{"compound": "As2 S1 Se2", "space_group": "C2/m", "system": "electrons", "method": "HSE06 with spin–orbit coupling", "maximum PF/τ at 900 K [×10¹⁰ W/(m K² s)]": 34}
{"compound": "orthorhombic Sr2Si", "space_group": "Pnma", "system": "electrons", "method": "r²SCAN with spin–orbit coupling", "remark": "The undoped crystal's own electrons and holes change the coefficient by 10 μV/K or more up to 10¹⁹ per cm³ at 900 K, and the second set's often at heavier doping and lower temperature too. Those values hang on the gap, and on giving electrons and holes the same relaxation time. r2SCAN usually makes a gap too narrow", "maximum PF/τ at 300 K [×10¹⁰ W/(m K² s)]": 6.1}
{"compound": "Cu1 Ga1 Hg2 Te4", "space_group": "I-42m", "system": "holes", "method": "HSE06 with spin–orbit coupling", "maximum PF/τ at 300 K [×10¹⁰ W/(m K² s)]": 4.7, "maximum PF/τ at 600 K [×10¹⁰ W/(m K² s)]": 14, "maximum PF/τ at 900 K [×10¹⁰ W/(m K² s)]": 26}
{"compound": "Al2 Ca1 O4", "space_group": "P63", "system": "holes", "method": "r²SCAN with spin–orbit coupling", "maximum PF/τ at 600 K [×10¹⁰ W/(m K² s)]": 7.6, "maximum PF/τ at 900 K [×10¹⁰ W/(m K² s)]": 8.5}
{"compound": "O7 S3 Si2 Y4", "space_group": "I41/amd", "system": "holes", "method": "DFT-HSE06", "maximum PF/τ at 300 K [×10¹⁰ W/(m K² s)]": 3.5, "maximum PF/τ at 600 K [×10¹⁰ W/(m K² s)]": 6.4, "maximum PF/τ at 900 K [×10¹⁰ W/(m K² s)]": 7.6}
{"compound": "Ba2 Bi1 In1 O6", "space_group": "Fm-3m", "system": "holes", "method": "HSE06 with spin–orbit coupling", "maximum PF/τ at 300 K [×10¹⁰ W/(m K² s)]": 34, "maximum PF/τ at 600 K [×10¹⁰ W/(m K² s)]": 87}
{"compound": "HgGa4As4S", "space_group": "R3m", "system": "holes", "method": "r²SCAN with spin–orbit coupling", "remark": "The undoped crystal's own electrons and holes change the coefficient by 10 μV/K or more up to 10¹⁸ per cm³ at 900 K, and the second set's often at heavier doping and lower temperature too. Those values hang on the gap, and on giving electrons and holes the same relaxation time. r2SCAN usually makes a gap too narrow. HSE06 gives these bands a gap of 1.01 eV", "max. power factor/τ (Seebeck magnitude ≥ 100 μV/K, T = 600 K) [×10¹⁰ W/(m K² s)]": 17}
{"compound": "Ba1 F10 Zr2", "space_group": "C2/c", "system": "holes", "method": "HSE06 with spin–orbit coupling", "remark": "The holes are so heavy that they may hop rather than move in bands, which the calculation assumes", "maximum PF/τ at 300 K [×10¹⁰ W/(m K² s)]": 3.4}
{"compound": "Br6 Cd1 K4", "space_group": "R-3c", "system": "holes", "method": "HSE06 with spin–orbit coupling", "remark": "The holes are so heavy that they may hop rather than move in bands, which the calculation assumes", "maximum PF/τ at 600 K [×10¹⁰ W/(m K² s)]": 9.9, "maximum PF/τ at 900 K [×10¹⁰ W/(m K² s)]": 10}
{"compound": "S1 Sb2 Sn2 Te4", "space_group": "P-3m1", "system": "electrons", "method": "r²SCAN with spin–orbit coupling", "remark": "The undoped crystal's own electrons and holes change the coefficient by 10 μV/K or more up to 10¹⁸ per cm³ at 300 K, up to 10¹⁹ at 600 K and up to 10²⁰ at 900 K, and the second set's often at heavier doping and lower temperature too. Those values, of which some even have their sign reversed, hang on the gap, and on giving electrons and holes the same relaxation time. r2SCAN usually makes a gap too narrow. HSE06 gives these bands a gap of 0.11 eV", "max. power factor/τ (Seebeck magnitude ≥ 100 μV/K, T = 300 K) [×10¹⁰ W/(m K² s)]": 2.9, "max. power factor/τ (Seebeck magnitude ≥ 100 μV/K, T = 600 K) [×10¹⁰ W/(m K² s)]": 54}
{"compound": "BaSrGe", "space_group": "Pnma", "system": "electrons", "method": "r²SCAN with spin–orbit coupling", "remark": "The undoped crystal's own electrons and holes change the coefficient by 10 μV/K or more up to 10¹⁸ per cm³ at 300 K, up to 10¹⁹ at 600 K and up to 10¹⁹ at 900 K, and the second set's often at heavier doping and lower temperature too. Those values hang on the gap, and on giving electrons and holes the same relaxation time. r2SCAN usually makes a gap too narrow. HSE06 gives these bands a gap of 0.36 eV", "maximum PF/τ at 600 K [×10¹⁰ W/(m K² s)]": 7.7, "maximum PF/τ at 900 K [×10¹⁰ W/(m K² s)]": 15}
{"compound": "Mo1 S6 W2", "space_group": "P3m1", "system": "electrons", "method": "HSE06 with spin–orbit coupling", "max. power factor/τ (Seebeck magnitude ≥ 100 μV/K, T = 300 K) [×10¹⁰ W/(m K² s)]": 5.7, "max. power factor/τ (Seebeck magnitude ≥ 100 μV/K, T = 600 K) [×10¹⁰ W/(m K² s)]": 30}
{"compound": "BaZnSi", "space_group": "P63/mmc", "system": "holes", "method": "r²SCAN with spin–orbit coupling", "remark": "The undoped crystal's own electrons and holes change the coefficient by 10 μV/K or more up to 10²¹ per cm³ at 300 K, up to 10²¹ at 600 K and up to 10²¹ at 900 K, and the second set's often at heavier doping and lower temperature too. Those values, of which some even have their sign reversed, hang on the overlap, and on giving electrons and holes the same relaxation time. r2SCAN can close a real gap. HSE06 gives these bands no gap", "maximum PF/τ at 300 K [×10¹⁰ W/(m K² s)]": 0.15}
{"compound": "Ba2Sr2Bi2S", "space_group": "I4/mmm", "system": "electrons", "method": "HSE06 with spin–orbit coupling", "max. power factor/τ (Seebeck magnitude ≥ 100 μV/K, T = 600 K) [×10¹⁰ W/(m K² s)]": 7.8, "max. power factor/τ (Seebeck magnitude ≥ 100 μV/K, T = 900 K) [×10¹⁰ W/(m K² s)]": 17}
{"compound": "SrYO(BO3)", "space_group": "Pnma", "system": "holes", "method": "HSE06 with spin–orbit coupling", "maximum PF/τ at 900 K [×10¹⁰ W/(m K² s)]": 18}
{"compound": "Ag4 O4 S1 Te1", "space_group": "P213", "system": "holes", "method": "HSE06 with spin–orbit coupling", "remark": "The holes are so heavy that they may hop rather than move in bands, which the calculation assumes", "maximum PF/τ at 300 K [×10¹⁰ W/(m K² s)]": 7.6}
{"compound": "Au1 Ca2 N1", "space_group": "Cmcm", "system": "holes", "method": "r²SCAN with spin–orbit coupling", "remark": "The undoped crystal's own electrons and holes change the coefficient by 10 μV/K or more up to 10²⁰ per cm³ at 300 K, up to 10²⁰ at 600 K and up to 10²¹ at 900 K, and the second set's often at heavier doping and lower temperature too. Those values, of which some even have their sign reversed, hang on the overlap, and on giving electrons and holes the same relaxation time. r2SCAN can close a real gap. HSE06 gives these bands no gap", "maximum PF/τ at 300 K [×10¹⁰ W/(m K² s)]": 16}
{"compound": "Br3 Ca1 Rb1", "space_group": "Pnma", "system": "holes", "method": "r²SCAN with spin–orbit coupling", "maximum PF/τ at 300 K [×10¹⁰ W/(m K² s)]": 6.5, "maximum PF/τ at 600 K [×10¹⁰ W/(m K² s)]": 9.6, "maximum PF/τ at 900 K [×10¹⁰ W/(m K² s)]": 11}
{"compound": "Mg1 S1", "space_group": "R3m", "system": "holes", "method": "HSE06 with spin–orbit coupling", "maximum PF/τ at 300 K [×10¹⁰ W/(m K² s)]": 8.8, "maximum PF/τ at 600 K [×10¹⁰ W/(m K² s)]": 29, "maximum PF/τ at 900 K [×10¹⁰ W/(m K² s)]": 50}
{"compound": "Cd4 S6 Si1", "space_group": "Cc", "system": "holes", "method": "HSE06 with spin–orbit coupling", "maximum PF/τ at 300 K [×10¹⁰ W/(m K² s)]": 12}
{"compound": "BaSrCaWO6", "space_group": "P-1", "system": "holes", "method": "HSE06 with spin–orbit coupling", "remark": "The holes are so heavy that they may hop rather than move in bands, which the calculation assumes", "maximum PF/τ at 300 K [×10¹⁰ W/(m K² s)]": 18, "maximum PF/τ at 600 K [×10¹⁰ W/(m K² s)]": 20, "maximum PF/τ at 900 K [×10¹⁰ W/(m K² s)]": 22}
{"compound": "NASICON-type RbSn2(PO4)3", "system": "holes", "method": "r²SCAN with spin–orbit coupling", "remark": "The holes are so heavy that they may hop rather than move in bands, which the calculation assumes", "maximum PF/τ at 300 K [×10¹⁰ W/(m K² s)]": 4.9, "maximum PF/τ at 600 K [×10¹⁰ W/(m K² s)]": 5.4, "maximum PF/τ at 900 K [×10¹⁰ W/(m K² s)]": 6.1}
{"compound": "Ge2TeS", "space_group": "P21/m", "system": "electrons", "method": "HSE06 with spin–orbit coupling", "maximum PF/τ at 300 K [×10¹⁰ W/(m K² s)]": 25, "maximum PF/τ at 600 K [×10¹⁰ W/(m K² s)]": 79, "maximum PF/τ at 900 K [×10¹⁰ W/(m K² s)]": 140}
{"compound": "FeRuTe4", "space_group": "P2/m", "system": "electrons", "method": "HSE06 with spin–orbit coupling", "max. power factor/τ (Seebeck magnitude ≥ 100 μV/K, T = 300 K) [×10¹⁰ W/(m K² s)]": 25}